## amorphous InGaZnO4 of low density (4.75 g/cm³), O atom (neighbours In at 2.08 Å (which has 5 O), In at 2.16 Å (6 O), In at 2.17 Å (5 O)), defect-free, quenched sample 5, 1 eV broadening, energy scale calibrated to ZnO's measured peak
LAK with a full core hole on r2SCAN geometries results
remark: such values missed their lab check; a learned potential made the glass
oxygen K-edge XAS onset (0.25 Mb cross-section threshold): 530.44 eV
intensity-weighted mean energy of the O K-edge absorption (528–548 eV): 538.18 eV
O K-edge XAS peak position (1st of 3 peaks): 531.8 eV
energy of the 2nd of 3 peaks in the O K-edge XANES: 539.0 eV
energy of the 3rd of 3 absorption maxima at the oxygen K edge: 547.1 eV